Computed values

We ran HSE06 on tetragonal ordered Ba₀.₅Sr₀.₅RuO₃ (I4̄2m, #121) and found that its net magnetic moment μ is 0.40 Bohr magnetons per atom. When a sheet of monoclinic Br₆Mg₂Ni (C2/m, #12) (1 layer) is calculated with HSE06+D3, the net magnetic moment μ is 0.22 Bohr magnetons per atom.